Computed values

| Compound | Symmetry | System | Functional | Wavenumber of the lowest-lying optical phonon at the Brillouin zone centre (negative if imaginary) [cm-1] |
|---|---|---|---|---|
| ZrPd5Zn | P4/mmm | - | SG4 | 102.6 |
| rhombohedral ZnPbSn₂O₆ | R3, no. 146 | - | MACE-MPA-0 (machine-learned potential) | 67.31 |
| trigonal Si₃C₂Sn | P3m1, no. 156 | - | DFT (PBEsol) | 62.50 |
| monoclinic Pb₂MgSTeSe | Cm, no. 8 | - | DFT (PBEsol) | 31.55 |
| rhombohedral Sc₂YS | R3̄m, no. 166 | - | SevenNet-l3i5 (machine-learned potential) | 75.23 |
| orthorhombic PdFeCo₆ | Cmmm, no. 65 | - | DFT (PBEsol) | 92.64 |
| NaZnBiSb | I4/mmm | - | PET-OMat-S (machine-learned potential) | -34.65 |
| hexagonal xenon | P6₃/mmc, no. 194 | at 3 GPa | HSE06+D3 | 34.41 |
| orthorhombic Co₂PtNiSi₄ | Amm2, no. 38 | - | PET-OMat-S (machine-learned potential) | 91.45 |
| Ti7InN2 | Fm-3m | - | MACE-MPA-0 (machine-learned potential) | 54.09 |
| Na2Ag2GeSn | P-6m2 | - | SevenNet-l3i5 (machine-learned potential) | 27.74 |
| triclinic C₁₂H₄I₄O₂S₄ | P1̄, no. 2 | at 8 GPa | optPBE-vdW | 56.21 |
| trigonal MnNiS₂O₈ | P3̄m1, no. 164 | - | MACE-MPA-0 (machine-learned potential) | -36.81 |
| K2UF6 | P-62m | - | SevenNet-0 (machine-learned potential) | 53.25 |
| cubic UCr₂ | Fd3̄m, no. 227 | - | DFT (PBEsol) | 50.66 |
| tetragonal LiAgAl₂Se₄ | I4̄2m, no. 121 | - | PET-MAD-S 1.6 (machine-learned potential) | 59.98 |
| cubic TaRu₇ | Fm3̄m, no. 225 | - | GFN1-xTB (tight binding) | 59.46 |
| monoclinic Sc₆Ru₃Zn₃BC₂ | C2/m, no. 12 | - | PET-OMat-S (machine-learned potential) | -42.23 |
| cubic Pd₂CoSn | F4̄3m, no. 216 | - | SevenNet-0 (machine-learned potential) | 96.36 |
| hexagonal Nb₂VC | P6₃/mmc, no. 194 | - | SevenNet-l3i5 (machine-learned potential) | 42.43 |
| tetragonal ZrNiGe | P4/nmm, no. 129 | - | MACE-MPA-0 (machine-learned potential) | 112.0 |
| tetragonal CoAg₂Cu | P4/mmm, no. 123 | - | DFT (PBEsol) | 91.54 |
| orthorhombic AgPbI₃ | Cmcm, no. 63 | - | MACE-MPA-0 (machine-learned potential) | -34.93 |
| orthorhombic Sr₃NbN₃ | Cmcm, no. 63 | - | PET-OMat-S (machine-learned potential) | 29.11 |